crystal; space group; case; functional; remark; theoretical smallest direct gap [eV]; lab value
SnSe (stannous selenide); -; atomically thin sheet, on the lattice of PbSe; GGA-PBE; -; 0.895; -
ilmenite-type LiNbO3; R-3; -; PBE0@PBE; -; 6.631; LiNbO3 (R3c): smallest direct gap = 4.3 eV (single crystal, 298 K, direct transition)
MgCdTe2; I-42d; -; GGA-PBE; -; 1.451; -
Ga5Al3N8; P3m1; -; HSE06@PBE; -; 3.826; -
LiFeN; P63mc; +1.5% uniaxial strain along [0001]; HSE; -; 1.516; -
B1 lead monotelluride; -; +1% biaxial strain in the (001) plane; PBE0@PBE; -; 1.634; unstrained PbTe (rocksalt, Fm-3m): smallest direct gap = 0.32 eV (300 K)
MgZnSe2; R3m; +3% uniaxial strain along [0001]; HSE06@PBE; -; 2.522; -
SnSiO4; P21; -; mBJ; -; 4.653; -
PbSe (lead monoselenide); -; atomically thin sheet; GGA-PBE; -; 1.262; -
As3N5; Imm2; -; PBE0@PBE; -; 3.605; -
LuTlAsCl; -; sheet; GGA-PBEsol; -; 2.363; -
NaCl-type sodium bromide; -; -; HSE; -; 5.302; band gap = 7.7 eV (single crystal)
SrCaBr4; P4/nmm; -; HSE06@PBE; -; 4.640; -
MgGeO2; P4mm; at 6 GPa; GLLB-SC; -; 3.147; -
Sc2In3GaN6; P4mm; -2.4% uniaxial strain along [001]; GGA-PBE; -; 0.374; -
GeTe (germanium(II) telluride); -; atomically thin sheet; GGA-PBE; doubtful: the gap is so narrow that the bands may be crossed or inverted; 0.518; -